compound, symmetry, system, method, result
monoclinic SnPb2MgS4, "P2/m, No. 10", -, PET-OMat-S (machine-learned potential), wavenumber of the lowest-lying optical phonon at the Brillouin zone centre (negative if imaginary) 33.31 1/cm
trigonal Zn2CaAs2, "P-3m1, No. 164", -, DFT (PBEsol), wavenumber of the lowest-lying optical phonon at the Brillouin zone centre (negative if imaginary) 60.95 1/cm; orientation-averaged phonon thermal conductivity at 300 K 4.497 W m⁻¹ K⁻¹; κph(300 K) perpendicular to the c axis 5.274 W m⁻¹ K⁻¹; c-axis lattice thermal conductivity at 300 K 2.943 W m⁻¹ K⁻¹; Tr(κL)/3 at 300 K with zero isotopic mass variance 4.541 W m⁻¹ K⁻¹
tetragonal YLa2Mg, "P4mm, No. 99", -, r2SCAN meta-GGA, wavenumber of the lowest-lying optical phonon at the Brillouin zone centre (negative if imaginary) 63.56 1/cm
tetragonal Pt4Ti3, "I4/mmm, No. 139", -1.6% uniaxial strain along [100], r2SCAN meta-GGA, wavenumber of the lowest-lying optical phonon at the Brillouin zone centre (negative if imaginary) 63.21 1/cm